InScS₃ (Cmc2₁) was studied in DFT-r2SCAN, where its electronic contribution to the dielectric constant from r2SCAN equals 6.19.
scheelite-type SrMoO4 (I41/a) was studied in DFT-r2SCAN, where its electronic contribution to the dielectric constant from r2SCAN equals 3.51.